Calculated properties

* yttrium scandium aluminum nitride YSc3AlN5 (space group Cm, no. 8): HSEsol computed widest DOS gap near the Fermi level EF 1.194 eV, computed ε(lowest unoccupied) − ε(highest occupied) 1.194 eV